formula; symmetry; case; functional; result
Ba₅(BO₃)₃(CN); #20; -; HSE06; "computed minimum direct band gap 5.12 eV; computed electronic band gap E_g with SOC included 5.11 eV; ρ_calc 4.76 g/cc; formation energy with respect to competing phases 29 meV per atom"
ScCoSn; #62; (101) facet; RPBE; DFT-RPBE adsorption energy E_ad of molecularly adsorbed NH₃ -0.80 eV